DFT (PBE) run on tetragonal lead titanium tin oxide (Pb3Ti2SnO9) [P4mm], (100) in-plane biaxial strain of -1% finished: calculated band gap = 1.51 eV